| compound | symmetry | case | method | result |
|---|---|---|---|---|
| tetragonal Li3NaSiO4 | I4_1/a, no. 88 | hole self-trapping | r²SCAN | E_ST 0.95 eV; level position above the VBM 2.52 eV; lattice distortion energy 1.57 eV |
| tetragonal ZnNi9Mo2 | P4/mmm, no. 123 | - | r²SCAN | magnetic polarization J 0.17 T; electron spin polarisation at ε_F 79 % |